r2SCAN+rVV10 gives Nd-doped monoclinic ZrO$_2$ (P21/c) with Nd on 6.25% of cation sites and charge-compensating vacancies on 1.56% of O sites (Zr$_{30}$Nd$_2$O$_{63}$ SQS supercell, one configuration, matched to the polar phase's (001) plane at +2% biaxial strain, own lowest-energy orientation) an average Bader charge of O of -1.34 e.